DFT results

## CaFeO3 (Imma)
DFT-r2SCAN results
TMF: 680 K
asymptotic Curie temperature: 679 K

## rhombohedral Li2Ta4O11 (R-3c)
DFT-r2SCAN results
hole Fröhlich coupling constant: 4.20
hole polaron binding energy: 351 meV
m* (hole polaron): 11 mₑ